Computed values

At the B3LYP-D4/C-PCM with 12 explicit outer waters level, [VOCl2(H2O)3] in water (octahedral, spin multiplicity 2) shows a mean distance from vanadium to the coordinated chlorine atoms of 2.413 Å, a mean bond length ⟨V–O_oxo⟩ of 1.587 Å, a d_avg(V–OH₂) of 2.141 Å, a number of hydrogen bonds donated to outer-sphere water molecules of 6 and a number of solute–outer water hydrogen bonds with the solute as acceptor of 4.